4H-SiC (space group P63mc), pair made of antisite silicon on the carbon sublattice and an arsenic substitutional on silicon, 4H polytype, charge 0, spin 1/2, on the hexagonal site of C and the quasi-cubic site of Si, about Cs symmetry, nucleus: Si with 4 C at 1.86 to 1.89 Å, 2.81 Å from the atom with the most spin, mean of 2 alike
functional: r²SCAN on HSE06 geometries
remark: this charge is never the stable one
N↑ − N↓ in the atom's Voronoi cell: 0.022 electrons

HfZrO4 (space group Pc), pair made of an yttrium substitutional on hafnium and a lanthanum substitutional on zirconium, polar orthorhombic phase, Hf and Zr in alternate (001) planes, charge -1, spin 1/2, about C1 symmetry, nucleus: Hf with 7 O at 2.02 to 2.27 Å, 4.01 Å from the atom with the most spin
functional: DFT-HSE06
remark: this charge is never the stable one
N↑ − N↓ in the atom's Voronoi cell: 0.007 electrons
spin-up minus spin-down p occupation in the atom's PAW sphere: 0.002 electrons
d-projected spin magnetization within the atom's PAW sphere: 0.003 electrons

hexagonal La2O3 (space group P-3m1), pair made of an yttrium substitutional on lanthanum and an aluminum substitutional on lanthanum, charge +1, spin 1/2, about C1 symmetry, nucleus: La with 7 O at 2.34 to 2.84 Å, 4.62 Å from the atom with the most spin
functional: PBEsol on HSE06 geometries
remark: a lower, rearranged state exists
N↑ − N↓ in the atom's Voronoi cell: 0.006 electrons

AlN, pair made of an yttrium substitutional on aluminum and a silicon substitutional on aluminum, charge 0, spin 1/2, about C1 symmetry, nucleus: Si with 4 N at 1.76 to 1.87 Å, part of the defect and with the most spin
functional: r²SCAN on HSE06 geometries
N↑ − N↓ in the atom's Voronoi cell: 0.237 electrons

zircon (ZrSiO4), pair made of a phosphorus substitutional on silicon and a nitrogen substitutional on oxygen, charge +1, spin 1/2, about Cs symmetry, nucleus: P with 3 O at 1.54 Å and 1 N at 1.63 Å, part of the defect, 1.63 Å from the atom with the most spin
functional: DFT-HSE06
N↑ − N↓ in the atom's Voronoi cell: 0.014 electrons
site-projected net spin of s character (PAW sphere): -0.004 electrons
spin-up minus spin-down p occupation in the atom's PAW sphere: -0.009 electrons
d-projected spin magnetization within the atom's PAW sphere: 0.015 electrons

monoclinic ZrO2, pair made of a titanium substitutional on zirconium and a lanthanum substitutional on zirconium, charge 0, spin 1/2, about C1 symmetry, nucleus: La with 7 O at 2.24 to 2.50 Å, part of the defect, 4.49 Å from the atom with the most spin
functional: r²SCAN on HSE06 geometries
remark: a lower, rearranged state exists
N↑ − N↓ in the atom's Voronoi cell: 0.010 electrons

monoclinic HfO2 (space group P21/c), S on O's site next to Ti on Hf's site, charge +1, spin 1/2, on the O site with 3 Hf at a mean 2.08 Å, about C1 symmetry, nucleus: Hf with 6 O at 2.03 to 2.21 Å and 1 S at 2.87 Å, 2.87 Å from the atom with the most spin
functional: DD-PBE0 on HSE06 geometries
remark: this charge is never the stable one
N↑ − N↓ in the atom's Voronoi cell: 0.036 electrons

Si, pair made of a substitutional tin dopant and a substitutional sulfur dopant, charge +1, spin 1/2, about C3v symmetry, nucleus: Si with 4 Si at 2.36 Å, 5.86 Å from the atom with the most spin, mean of 6 alike
functional: PBEsol on HSE06 geometries
remark: probably depends on the cell's size
N↑ − N↓ in the atom's Voronoi cell: 0.007 electrons

monoclinic Ga2O3, pair made of a lithium substitutional on gallium and a fluorine substitutional on oxygen, charge +2, spin 3/2, on the Ga site with 4 O at a mean 1.84 Å and the O site with 4 Ga at a mean 2.01 Å, about Cs symmetry, nucleus: Ga with 6 O at 1.93 to 2.06 Å, 4.4 Å from the atom with the most spin, mean of 2 alike
functional: r²SCAN on HSE06 geometries
remark: the ground state is unsure
N↑ − N↓ in the atom's Voronoi cell: -0.007 electrons

GaP, tin substitutional on phosphorus, charge +1, spin 1, about C3v symmetry, nucleus: Ga with 3 P at 2.35 Å and 1 Sn at 2.53 Å, 2.53 Å from the atom with the most spin
functional: DFT-HSE06
remark: the ground state is unsure
N↑ − N↓ in the atom's Voronoi cell: -0.003 electrons
site-projected net spin of s character (PAW sphere): -0.007 electrons
spin-up minus spin-down p occupation in the atom's PAW sphere: -0.014 electrons
d-projected spin magnetization within the atom's PAW sphere: 0.011 electrons

zinc-blende SiGe (space group F-43m), silver substitutional on silicon, an ordered alloy, charge -2, spin 1/2, about C1 symmetry, nucleus: Ge with 3 Si at 2.37 to 2.39 Å and 1 Ag at 2.49 Å, with the most spin
functional: r²SCAN on HSE06 geometries
N↑ − N↓ in the atom's Voronoi cell: 0.241 electrons

diamond (C), pair made of a substitutional nitrogen dopant and a substitutional boron dopant, charge -1, spin 1/2, about Cs symmetry, nucleus: C with 3 C at 1.48 Å, with the most spin
functional: r²SCAN on HSE06 geometries
N↑ − N↓ in the atom's Voronoi cell: 0.517 electrons

tetragonal SrTiO3 (space group I4/mcm), osmium substitutional on titanium, charge +3, spin 1/2, about C1 symmetry, nucleus: Ti with 6 O at 1.86 to 2.11 Å, 4.0 Å from the atom with the most spin, mean of 2 alike
functional: DD-PBE0 on HSE06 geometries
remark: some of the distortion may be the host's own
N↑ − N↓ in the atom's Voronoi cell: 0.001 electrons

zircon-type HfSiO4, pair made of a missing silicon atom and a phosphorus substitutional on silicon, charge 0, spin 1/2, about C1 symmetry, nucleus: P with 4 O at 1.54 to 1.55 Å, part of the defect, 4.4 Å from the atom with the most spin
functional: DFT-HSE06
N↑ − N↓ in the atom's Voronoi cell: 0.000 electrons

InGaZnO4 (space group P2/m), tungsten substitutional on gallium, Ga and Zn ordered in rows, charge +1, spin 1, about Cs symmetry, nucleus: W with 5 O at 1.88 to 2.14 Å, part of the defect and with the most spin
functional: DFT-HSE06
N↑ − N↓ in the atom's Voronoi cell: 1.485 electrons
site-projected net spin of s character (PAW sphere): 0.087 electrons
spin-up minus spin-down p occupation in the atom's PAW sphere: 0.003 electrons
d-projected spin magnetization within the atom's PAW sphere: 1.426 electrons
f-projected spin magnetization within the atom's PAW sphere: 0.001 electrons

Ge, sulfur-vacancy complex, at the measured lattice, charge +1, spin 1/2, about Cs symmetry, nucleus: Ge with 3 Ge at 2.46 to 2.48 Å, with the most spin
functional: r²SCAN on HSE06 geometries
remark: probably depends on the cell's size; sensitive to the k-mesh
N↑ − N↓ in the atom's Voronoi cell: 0.293 electrons